Simulation summary

- Rb₂TlHgF₆ (space group Fm3̄m): r2SCAN meta-GGA formation energy -2.24 eV per atom
- CrTiO₄ (space group Cmmm): r2SCAN meta-GGA density 4.54 g/cm³, energy above competing phases 53 meV/atom, cohesive energy 5.96 eV/atom, states at Fermi level 0.13 per eV per atom
- Cs₂LiInF₆ (space group R3̄m): r2SCAN meta-GGA magnetic moment 0.00 μB per atom
- Bi₄Au₂O₉ (space group P4̄2₁c): r2SCAN+rVV10 formation energy -1.00 eV per atom
- LuYBr₃ (space group C2/m): r2SCAN+rVV10 volume 29.0 Å³ per atom
- Cs₃CoO₃I (space group P2₁): r2SCAN+U+rVV10 computed least direct gap 1.76 eV
- UOF (space group P4/nmm): r2SCAN meta-GGA volume 15.6 Å³ per atom
- CsFeO2 (space group Ima2): r2SCAN+rVV10 magnetic moment 0.00 μB per atom
- KTiVO₅ (space group P2₁/c): r2SCAN+rVV10 density 3.28 g/cm³, cohesive energy 5.94 eV/atom
- KCrCoP₂ (space group I4̄m2): r2SCAN meta-GGA volume 19.1 Å³ per atom
- ordered Cs₀.₂Rb₀.₈Br (space group Cmcm): r2SCAN meta-GGA volume 44.4 Å³ per atom
- Aurivillius-phase barium bismuth niobate: HSE06 hybrid DFT magnetic moment 0.00 μB per atom
- SrEu₂Cl₆ (space group P3̄): r2SCAN meta-GGA volume 25.8 Å³ per atom
- tricalcium uranate (Ca₃UO₆) (space group R3): PBEsol, harmonic lowest optical phonon at Γ (negative if imaginary) by PBEsol 158 cm⁻¹, highest phonon at Γ without the LO shift by PBEsol 701 cm⁻¹, lowest phonon among the waves that double the cell (negative if imaginary) by PBEsol 77 cm⁻¹, most imaginary phonon (negative, or 0 if there is none) by PBEsol 0 cm⁻¹, top of the phonon spectrum by PBEsol 706 cm⁻¹, mean phonon frequency by PBEsol 304 cm⁻¹
- silver sodium nitrite (NaAg(NO₂)₂) (space group C2/m): HSE06 hybrid DFT computed band gap 2.98 eV
- mercury (Hg) (space group Im3̄m): r2SCAN meta-GGA formation energy -0.01 eV per atom
- KCdInP₂ (space group I4̄m2): r2SCAN meta-GGA density 4.10 g/cm³, energy above competing phases 92 meV/atom, cohesive energy 2.57 eV/atom
- LiBN₂H₆ (space group C2): HSE06 hybrid DFT magnetic moment 0.00 μB per atom
- La₂In (space group P6₃/mmc): r2SCAN meta-GGA bulk modulus 42 GPa
- TbAuO₂ (space group R3̄m): r2SCAN meta-GGA volume 16.7 Å³ per atom
- YCo (1 1 0) surface (space group Pm3̄m): r2SCAN meta-GGA surface energy 1.53 J/m²
- CsFeF₃ (space group C2/c): r2SCAN+U magnetic moment 0.27 μB per atom; vs measured: CsFeF3 (6H, P63/mmc): saturation moment per atom 0.262 μB
- LiCu₃TiS₄ (space group P4̄3m): r2SCAN meta-GGA magnetic moment 0.00 μB per atom
- Rb2Ag4S3 (space group C2/m): r2SCAN meta-GGA magnetic moment 0.00 μB per atom